r²SCAN gives quaternary Heusler AlCrVTi a highest magnetic moment on any atom of 3.17 Bohr magnetons, a net magnetization of 0.00 T and an energy by which FM order is favored over the best competing order of -584 meV per magnetic atom.
strained cells' stresses (r2SCAN) gives ordered Mg2.5Zn0.5Sb2 (Pm) a longitudinal modulus M passed to AMSET of 73 GPa.